Calculated properties

Q: What does SCAN+rVV10 give for CaAgCuSi2 (I-4m2) (remark: doubtful: it includes the strain energy of another functional's geometry)?
A: The formation energy from the elements is -0.3 eV/atom.

Task: estimate the SG4 result for the (110) surface of Sc8PdCu2 (C2/m) (13.4 Å film) (remark: doubtful: it includes the strain energy of another functional's geometry).
Answer: surface formation energy 1.6 J/m2

Q: What does PET-OMAD-S (machine-learned potential) give for a hexagonal Al3 Ti2 Zn1(10-10) slab (P6₃/mmc) (film thickness 8.9 Å)?
A: The surface formation energy is 1.7 J/m2.

Task: estimate the r2SCAN+D3(BJ) result for Br substituting for S (site 2 of 5) in Zr3Ti2S10 (P-1) (1 in 20) (remark: doubtful: the moment doesn't fit the electron count, so bands are partly filled on this k-mesh).
Answer: calculated largest Eg near the Fermi energy 0.814 eV and calculated electronic gap between occupied and empty levels 0.000 eV

Task: estimate the DFT (r2SCAN) result for Pd_{Au} (site 1 of 3) in tetragonal Al3 Au4 La2 Si1 (P-4m2) (site fraction 1/16).
Answer: substitution energy -0.2 eV

Q: What does MACE-MPA-0 (machine-learned potential) give for trigonal Ag2 Co3 Cu3 (P3m1)?
A: The incompressibility is 129 GPa.

Task: estimate the HSE03 result for a tetragonal Cd5 Se4 Te1(100) slab (I-4) (film thickness 19.5 Å).
Answer: ionization energy 5.9 eV

Task: estimate the HSEsol result for a slab cut parallel to the (10-10) plane of cesium bromide (with a thickness of about 13 Å).
Answer: calculated lowest direct bandgap 4.831 eV

Task: estimate the hybrid DFT (HSE06) result for a tetragonal Cu2 Mo1 Ti3(110) slab (P4/mmm) (film thickness 8.9 Å) (remark: doubtful: it includes the strain energy of another functional's geometry).
Answer: surface formation energy 2.1 J/m2

Task: estimate the hybrid DFT (HSE06) result for Cl_{O} (site 3 of 4) in monoclinic Cu4 Ga1 In3 O8 (P2/m) (site fraction 1/16).
Answer: substitution energy 3.5 eV

Task: estimate the r2SCAN+D3(BJ) result for an ultrathin sheet of monoclinic Ga2 In1 Se1 Te2 (Cm) (2 layers thick).
Answer: me* 0.27 m_0

Task: estimate the hybrid DFT (HSE06) result for hexagonal S3 Ti2 V1 (P6₃22).
Answer: DOS within ~0.4 eV of EF 0.455 states/eV per atom

Q: What does DFT (LDA) give for an ultrathin sheet of orthorhombic Mo1 O6 Te1 Zn1 (P2₁2₁2) (2 layers thick)?
A: The calculated Eg is 2.9 eV.

Task: estimate the hybrid DFT (HSE06) result for the (10-10) surface of Hf2GaN (P63/mmc) (11.0 Å film) (remark: doubtful: it includes the strain energy of another functional's geometry).
Answer: surface formation energy 2.5 J/m2

Q: What does BLYP give for a trigonal Cu1 In2 Ni2(11-20) slab (P3m1) (film thickness 8.4 Å)?
A: The DOS within ~0.2 eV of EF is 0.623 states/eV per atom.

Q: What does N12-SX give for neutral V_{Sc} in cubic Cd1 O8 Sc4 Zn1 (F-43m) (28-atom supercell)?
A: The calculated largest Eg near the Fermi energy is 2.826 eV, the calculated electronic gap between occupied and empty levels is 0.059 eV, the total spin moment per cell is 3 μB and the maximum site-projected spin moment is 0.558 μB.

Task: estimate the mBEEF result for a hexagonal Ge1 Ni3 Si1(11-20) slab (P-6m2) (film thickness 9.5 Å).
Answer: work function φ 5.1 eV

Q: What does r2SCAN+D3(BJ)-ATM give for Sc_{Ti} in 211 MAX phase Ti₂AlC (6.25% Sc substitution)?
A: The DOS within ~0.4 eV of EF is 0.381 states/eV per atom.

Task: estimate the DFT (r2SCAN) result for In_{Cd} (site 2 of 2) in monoclinic Cd3 Hg2 Se5 (Cm) (site fraction 1/9).
Answer: cell parameter a 7.572 Å, lattice parameter b 21.84 Å, unit cell dimension c 4.369 Å, average distance from the impurity site to the 4 nearest atoms 2.639 Å and volumetric strain based on volume per atom 1.193 %

Task: estimate the DFT-PBEsol result for tetragonal Cl4 K1 Tl1 (I4₁/a).
Answer: elastic constant C44 4.84 GPa, isotropic Poisson ratio (VRH) 0.326, vL (polycrystal) 2.378 km s⁻¹, isotropic aggregate VS 1.207 km s⁻¹ and elastic Debye temperature θD 129.5 K

Task: estimate the r2SCAN+D3(BJ)-ATM result for monoclinic Cu2 Ga4 P2 S1 Se3 (C2).
Answer: me* 0.12 m_0

Q: What does DFT-PBEsol give for Pt_{Bi} (6-fold site) in pilsenite (Bi₄Te₃) (site fraction 1/16)?
A: The substitution energy is 0.8 eV.

Task: estimate the vdW-DF2 result for Fe_{Cu} in tetragonal Ag1 Cu1 La1 Y1 (P4mm) (site fraction 1/8) (remark: doubtful: it includes the strain energy of another functional's geometry).
Answer: substitution energy 0.7 eV

Q: What does hybrid DFT (HSE06) give for a tetragonal Co3 Ir2(110) slab (I4/mmm) (film thickness 7.5 Å)?
A: The magnetic moment is 1.5 μB per atom.

Task: estimate the PET-OMat-S (machine-learned potential) result for neutral Hg_{Ba} in cubic Ba1 Hg1 Sn1 Sr1 (F-43m) (32-atom supercell, referenced to the pure elements).
Answer: formation energy 1.5 eV

Task: estimate the DFT (r2SCAN) result for a neutral Ge vacancy in YScGe2O7 (C2) (33-atom cell).
Answer: total spin moment per cell 4 μB and maximum site-projected spin moment 1.066 μB

Q: What does DFT (r2SCAN) give for Ag_{Zn} in hexagonal Cu6 Pd1 Zn1 (P-6m2) (site fraction 1/6)?
A: The DOS within ~0.4 eV of EF is 0.309 states/eV per atom.

Task: estimate the DFT-PBEsol result for the (100) surface of Ni3Ge (I4/mmm) (5.4 Å film).
Answer: DOS within ~0.2 eV of EF 1.194 states/eV per atom

Task: estimate the hybrid DFT (HSE06) result for a slab cut parallel to the (100) plane of La4 Pt4 Sr1 (thickness: approx. 10 Å, indexing: ordered cell, substitution: Sc for outermost La).
Answer: calculated Eg 0.0 eV

Task: estimate the PET-MAD-S 1.6 (machine-learned potential) result for the (110) surface of Pt3AgGa2 (P4/mmm) (6.1 Å film).
Answer: surface formation energy 1.3 J/m2

Task: estimate the DFT-PBEsol result for monoclinic Co3 Ni1 V2 (C2).
Answer: DOS within ~0.4 eV of EF 1.346 states/eV per atom, spin polarisation in the vicinity of the Fermi level -22.32 %, maximum site-projected spin moment 0.759 μB and energy relative to the composition-weighted average of VNi₂ and VCo₂ in their Immm forms 10.36 meV atom⁻¹

Task: estimate the DFT (r2SCAN) result for a hexagonal C2 In1 Nb4 Se1(11-20) slab (P-6m2) (film thickness 4.8 Å).
Answer: work function φ 3.9 eV